First-principles data

| Crystal | Symmetry | Case | Method | Remark | Result |
|---|---|---|---|---|---|
| monoclinic Rb6GaAlO6 (rubidium gallium aluminum oxide) | Cm, monoclinic | under biaxial strain of -1.2% in the (001) plane | PBE | - | ΔE vs. the undeformed cell 0.919 meV per atom; mean in-plane normal stress in the tension-positive convention -0.520 GPa |
| monoclinic Ag3Zn3InSn intermetallic | Pm, monoclinic | - | PBEsol | - | a-axis lattice constant 3.184 Å; unit-cell parameter b 8.327 Å; unit-cell parameter c 5.512 Å; mass per unit volume 8.558 g/cm3; average nearest-neighbor distance ⟨dNN⟩ 2.746 Å; β angle of the conventional unit cell 90.02 deg |
| trigonal ordered Ga0.5Al0.5N | P3m1, trigonal | uniaxially strained by -2% along [1-100] | PBEsol+D3 | - | directionally averaged hole effective mass (harmonic mean) 0.580 mₑ |
| trigonal AlGaNP | P3m1, trigonal | - | r²SCAN+rVV10 | - | G_VRH 57.42 GPa; Young's modulus E in the Hill approximation 148.0 GPa; C11 179.6 GPa; C12 85.01 GPa; C13 63.59 GPa; C33 280.3 GPa |
| monoclinic BaPI | Cc, monoclinic | under biaxial strain of -1.2% in the (100) plane | PBE | - | calculated band gap 0.16 eV |
| InGa3O6 | Cm | - | SevenNet-l3i5 (machine-learned potential) | - | V/N 12.3 Å^3/atom |
| MgAgAs-type SnAuLu | - | - | MACE-MPA-0 (machine-learned potential) | - | bulk elastic modulus 95 GPa |
| Cd2ZnCl6 (cadmium zinc chloride) | - | two-dimensional (2D) nanosheet, under an in-plane biaxial strain of +1.2% | LDA | - | ΔE vs. the undeformed cell 1.055 meV per atom; mean in-plane 2D stress (positive = tensile) 0.614 N/m |
| tetragonal SnCdO2 (tin cadmium oxide) | P4mm, tetragonal | - | LDA+SOC | doubtful: the cell is unstable against strain in DFT | C11 56.94 GPa; C12 71.48 GPa; C13 18.49 GPa; C33 35.76 GPa; C44 -32.03 GPa |
| tetragonal Sr2ZrRuO6 (strontium zirconium ruthenium oxide) | I4/m, tetragonal | uniaxially strained by +2.4% along [001] | MACE-MPA-0 (machine-learned potential) | - | V/N 13.6 Å^3/atom |
| ordered NbSe1.5S0.5 | - | two-dimensional (2D) nanosheet, under an in-plane biaxial strain of +2.25% | PET-MAD-S 1.6 (machine-learned potential) | - | ΔE vs. the undeformed cell 11.75 meV per atom; mean in-plane 2D stress (positive = tensile) 2.345 N/m |
| tetragonal ScCuMn2S4 (scandium copper manganese sulfide) | P4/mmm, tetragonal | 4 GPa | PBE | - | electronic DOS in a window of about ±0.2 eV centered on the Fermi energy 0.503 states/eV per atom; spin polarisation of the electronic states near the Fermi level 31.11 %; maximum atom-resolved spin moment 1.211 μ_B |
| monoclinic TiNbVN3 (titanium niobium vanadium nitride) | C2, monoclinic | - | PBEsol | - | calculated band gap 0.00 eV |
| AgLiClBr | P3m1 | +3% biaxial strain in the (10-10) plane, other dimensions held | PBE | - | lowest optical phonon frequency at Γ (imaginary shown as negative) 43.97 cm^-1 |
| Li3Os3PdO8 | R-3m | - | LDA | doubtful: it includes the strain energy of another functional's geometry | enthalpy of formation -1.20 eV per atom |
| rhombohedral PbSnSeTe | R3m, rhombohedral | - | rev-vdW-DF2 | - | V/N 30.8 Å^3/atom |